Simulation summary

At the r²SCAN level, SnGeTi2O8 (Pmmm) shows an enthalpy of formation of -2.54 eV per atom.

At the r²SCAN level, MoNTi(100) surface (I4̄m2) (4.2 Å slab) (remark: doubtful: it includes the strain energy of another functional's geometry) shows a surface energy per unit area of 1.89 J/m^2.